According to r²SCAN, MoRh4Pt2 (P1, #1) has an average partial charge on molybdenum by Bader partitioning of 1.16 e, an average partial charge on rhodium by Bader partitioning of -0.06 e and an average partial charge on platinum by Bader partitioning of -0.45 e. According to r²SCAN, La2Pd8As (Amm2, #38) has an average partial charge on lanthanum by Bader partitioning of 1.69 e, an average partial charge on palladium by Bader partitioning of -0.40 e and an average partial charge on arsenic by Bader partitioning of -0.16 e. According to r2SCAN+rVV10, CuNiFeTe3 (P2_1/m, #11) has an average partial charge on copper by Bader partitioning of 0.16 e, an average partial charge on nickel by Bader partitioning of -0.11 e, an average partial charge on iron by Bader partitioning of 0.69 e and an average partial charge on tellurium by Bader partitioning of -0.25 e. According to r2SCAN+rVV10, Cs2HfBi2 (Ibam) has an average partial charge on cesium by Bader partitioning of 0.72 e, an average partial charge on hafnium by Bader partitioning of 1.46 e and an average partial charge on bismuth by Bader partitioning of -1.45 e. At the r2SCAN+rVV10 level, C24H30Ho2O18P6 (P-1) shows an average partial charge on holmium by Bader partitioning of 2.34 e, an average partial charge on hydrogen by Bader partitioning of 0.18 e, an average partial charge on carbon by Bader partitioning of -0.20 e, an average partial charge on phosphorus by Bader partitioning of 3.66 e and an average partial charge on oxygen by Bader partitioning of -1.52 e. At the r2SCAN+rVV10 level, NaCuCrTe3 (P2_1/m, #11) shows an average partial charge on sodium by Bader partitioning of 0.85 e, an average partial charge on copper by Bader partitioning of 0.18 e, an average partial charge on chromium by Bader partitioning of 1.01 e and an average partial charge on tellurium by Bader partitioning of -0.68 e. At the r²SCAN level, DyIrGe2 (Immm, #71) shows an average partial charge on dysprosium by Bader partitioning of 1.66 e, an average partial charge on iridium by Bader partitioning of -1.38 e and an average partial charge on germanium by Bader partitioning of -0.14 e. At the r²SCAN level, Cs2RbOsO4 (C2, #5) shows an average partial charge on cesium by Bader partitioning of 0.85 e, an average partial charge on rubidium by Bader partitioning of 0.86 e, an average partial charge on osmium by Bader partitioning of 1.85 e and an average partial charge on oxygen by Bader partitioning of -1.10 e. At the r²SCAN level, VGe2 (I4/mcm, #140) shows an average partial charge on vanadium by Bader partitioning of 0.82 e and an average partial charge on germanium by Bader partitioning of -0.41 e. According to r²SCAN, Sr3Cu2Au4 (C2/m, #12) has an average partial charge on strontium by Bader partitioning of 1.44 e, an average partial charge on copper by Bader partitioning of -0.23 e and an average partial charge on gold by Bader partitioning of -0.96 e. At the r2SCAN+U+rVV10 level, CuRuI6 (C2/m, #12) shows an average partial charge on copper by Bader partitioning of 0.48 e, an average partial charge on ruthenium by Bader partitioning of 0.57 e and an average partial charge on iodine by Bader partitioning of -0.18 e. According to r²SCAN, CaYO(BO3) (Pnma) has an average partial charge on calcium by Bader partitioning of 1.62 e, an average partial charge on yttrium by Bader partitioning of 2.23 e, an average partial charge on boron by Bader partitioning of 2.40 e and an average partial charge on oxygen by Bader partitioning of -1.56 e. At the r²SCAN level, Sr5P9 (Fdd2, #43) shows an average partial charge on strontium by Bader partitioning of 1.45 e and an average partial charge on phosphorus by Bader partitioning of -0.81 e. At the r²SCAN level, Ba3Sn4 (P4_2/mnm, #136) shows an average partial charge on barium by Bader partitioning of 1.21 e and an average partial charge on tin by Bader partitioning of -0.91 e. At the r²SCAN level, Ag4Zn4Ga (I4/mmm, #139) shows an average partial charge on silver by Bader partitioning of -0.22 e, an average partial charge on zinc by Bader partitioning of 0.16 e and an average partial charge on gallium by Bader partitioning of 0.21 e. According to r²SCAN, Fe2Rh3Al (Cmmm, #65) has an average partial charge on iron by Bader partitioning of 0.68 e, an average partial charge on rhodium by Bader partitioning of -1.13 e and an average partial charge on aluminum by Bader partitioning of 2.02 e.